Simulation summary

Ca2SnSiTe6 (C2/m) / DFT-r2SCAN / E_form -0.7 eV/atom
Cu₃InO₃ (R-3c) / DFT-r2SCAN / E_form -0.8 eV/atom
AgGa2As (Cmc21) / r²SCAN+rVV10 / E_form -0.2 eV/atom
ZnPdV₂O₆ (P1) / r²SCAN+U / E_form -1.9 eV/atom
Fe₂TiO₄ (P2/c) / r²SCAN+U / E_form -2.2 eV/atom; vs measured: Fe2TiO4 (ulvöspinel, Fd-3m): formation enthalpy -1493.8 kJ/mol (298.15 K)
MgSc₃GeN₅ (Cmc2₁) / DFT-r2SCAN / E_form -1.5 eV/atom
orthorhombic AgInSe₂ / r²SCAN+rVV10 / E_form -0.5 eV/atom; vs measured: AgInSe2 (I-42d): formation enthalpy -241.8 kJ/mol
Ru₂WO₇ (P2₁/c) / r²SCAN+rVV10 / E_form -1.6 eV/atom
Sc₂Se₃ (Fddd) / DFT-r2SCAN / E_form -2.0 eV/atom
Ge₂SiO₆ (P4₂/mnm) / DFT-HSE06 / E_form -2.0 eV/atom
CrMoN₂ (R3m) / DFT-r2SCAN / E_form -0.6 eV/atom
Co5Si3 (P63/mcm) / DFT-r2SCAN / E_form -0.3 eV/atom